Computed values

formula; symmetry; case; method; remark; ΔH relative to Cm [meV atom⁻¹]
CuO₂Zn; R3̄m; at 12 gigapascals; r²SCAN+rVV10; doubtful: it includes the strain energy of another functional's geometry; -149.4